Simulation summary

At the r2SCAN + T-matrix and Boltzmann transport level, Na in an interstitial position (Na(i)) in diamond cubic silicon (N_defect = 1e20 cm^-3, charge state +1, free-carrier scattering omitted) (remark: this method missed its lab check on dopants that give free carriers) shows a lattice thermal conductivity at 200 K of 183 W/(m K), a lattice thermal conductivity at 400 K of 83.5 W/(m K) and a lattice thermal conductivity at 600 K of 55.2 W/(m K).
According to HSE06 (partly with r2SCAN force constants) + T-matrix and Boltzmann transport, Al-site Hf (Hf(Al)) in wurtzite aluminum nitride (#186) (charge state +1, free-carrier scattering neglected, defect concentration 1 × 10²⁰ cm⁻³, directionally averaged) (remark: the same calculation in r2SCAN missed its lab check on dopants that give free carriers; the defect's scattering is probably a little low) has a lattice thermal conductivity at 200 K of 142 W/(m K), a lattice thermal conductivity at 400 K of 93.1 W/(m K) and a lattice thermal conductivity at 600 K of 69.0 W/(m K).
At the r2SCAN + T-matrix and Boltzmann transport level, H in an interstitial position (H(i)) in zinc blende gallium(III) phosphide (#216) (N_defect = 1e20 cm^-3, charge state +1, free-carrier scattering omitted) (remark: this method missed its lab check on dopants that give free carriers; the defect's scattering is probably a little low; rough, as an atom is too loosely held to be harmonic) shows a lattice thermal conductivity at 200 K of 49.7 W/(m K), a lattice thermal conductivity at 400 K of 28.1 W/(m K) and a lattice thermal conductivity at 600 K of 20.1 W/(m K).
According to r2SCAN + T-matrix and Boltzmann transport, In-site Sc (Sc(In)) in zinc blende indium(III) phosphide (neutral, defect concentration 1 × 10²⁰ cm⁻³) (remark: this method missed its lab check) has a lattice thermal conductivity at 200 K of 38.1 W/(m K), a lattice thermal conductivity at 400 K of 22.2 W/(m K) and a lattice thermal conductivity at 600 K of 15.4 W/(m K).
According to PBEsol (partly with r2SCAN force constants) + T-matrix and Boltzmann transport, H in an interstitial position (H(i)) in germanium-I (N_defect = 1e20 cm^-3, charge state +1, free-carrier scattering omitted) (remark: the same calculation in r2SCAN missed its lab check on dopants that give free carriers; the host's gap nearly or wholly closes in this functional; rough, as an atom is too loosely held to be harmonic) has a lattice thermal conductivity at 200 K of 64.8 W/(m K), a lattice thermal conductivity at 400 K of 31.5 W/(m K) and a lattice thermal conductivity at 600 K of 20.3 W/(m K).
According to r2SCAN + T-matrix and Boltzmann transport, Al-site Er (Er(Al)) in alpha-aluminum oxide (#167) (neutral defects, 1 × 10²⁰ cm⁻³, directionally averaged) (remark: this method missed its lab check; may not be converged in the phonon mesh) has a lattice thermal conductivity at 200 K of 39.5 W/(m K), a lattice thermal conductivity at 400 K of 20.1 W/(m K) and a lattice thermal conductivity at 600 K of 14.0 W/(m K).
According to r2SCAN + T-matrix and Boltzmann transport, a vacant Al lattice site in zinc blende aluminium phosphide (N_defect = 1e20 cm^-3, charge state -3, free-carrier scattering omitted) (remark: this method missed its lab check on dopants that give free carriers; the defect's scattering is probably a little low; the change in the bonds probably reaches beyond the atoms calculated; a lower structure may have been missed; this charge state may not be the stable one) has a lattice thermal conductivity at 200 K of 62.0 W/(m K), a lattice thermal conductivity at 400 K of 35.5 W/(m K) and a lattice thermal conductivity at 600 K of 25.8 W/(m K).
According to PBEsol (partly with r2SCAN force constants) + T-matrix and Boltzmann transport, Ce on C's site in C (Fd-3m) (charge +2, no free-carrier scattering, 1e20 defects/cm³) (remark: the same calculation in r2SCAN missed its lab check on dopants that give free carriers; from a small supercell, whose images affect the defect strongly) has a lattice thermal conductivity at 200 K of 504 W/(m K), a lattice thermal conductivity at 400 K of 349 W/(m K) and a lattice thermal conductivity at 600 K of 323 W/(m K).